When monoclinic C10Br8 in No. 14 is calculated with SevenNet-0+D3(BJ) (machine-learned potential) (remark: without LO-TO splitting), the highest optical phonon frequency at Γ is 1482 cm-1.
When orthorhombic Co4Pd3Ni in No. 71 is calculated with EAM (force field) (remark: without LO-TO splitting), the highest optical phonon frequency at Γ is 266 cm-1.
When tetragonal PbHg2ZnTe4 in No. 115 is calculated with PET-MAD-S 1.6+D3(BJ) (machine-learned potential) (remark: without LO-TO splitting), the highest optical phonon frequency at Γ is 174 cm-1.
We ran GGA-PBEsol on cubic K2TaBr6 in No. 225 (remark: without LO-TO splitting) and found that its highest optical phonon frequency at Γ is 215 cm-1.
When tetragonal LaGaO in No. 129 is calculated with GGA-PBEsol (remark: without LO-TO splitting), the highest optical phonon frequency at Γ is 456 cm-1.
When trigonal Cs2LiCrH6 in No. 164 is calculated with WC (remark: without LO-TO splitting), the highest optical phonon frequency at Γ is 1496 cm-1.
When cubic MgYCu2 in No. 225 is calculated with GGA-PBEsol (remark: without LO-TO splitting), the highest optical phonon frequency at Γ is 239 cm-1.
When orthorhombic Cd2MgSbBi in No. 36 is calculated with MACE-MPA-0 (machine-learned potential) (remark: without LO-TO splitting), the highest optical phonon frequency at Γ is 174 cm-1.
We ran HISS on Sc2CdGa2 in P4/mbm (remark: without LO-TO splitting) and found that its highest optical phonon frequency at Γ is 266 cm-1.
We ran GGA-PBEsol on tetragonal Ta6VCrMn8 in No. 139 (remark: without LO-TO splitting) and found that its highest optical phonon frequency at Γ is 320 cm-1.
When NbCu2 in Immm is calculated with HSE (remark: without LO-TO splitting), the highest optical phonon frequency at Γ is 223 cm-1.
When FePt3Ni12 in P4/mmm is calculated with MACE-MPA-0 (machine-learned potential) (remark: without LO-TO splitting), the highest optical phonon frequency at Γ is 251 cm-1.
We ran PET-OMat-S (machine-learned potential) on TlAuS2 in Cmcm (remark: without LO-TO splitting) and found that its highest optical phonon frequency at Γ is 321 cm-1.
We ran MACE-MPA-0 (machine-learned potential) on Mg5Ir6Al in Immm (remark: without LO-TO splitting) and found that its highest optical phonon frequency at Γ is 316 cm-1.
We ran SevenNet-0+D3(BJ) (machine-learned potential) on tetragonal Zn2Cd2SSe3 in No. 113 (remark: without LO-TO splitting) and found that its highest optical phonon frequency at Γ is 272 cm-1.
When monoclinic KLiPb2S3 in No. 8 is calculated with PET-MAD-S 1.6 (machine-learned potential) (remark: without LO-TO splitting), the highest optical phonon frequency at Γ is 389 cm-1.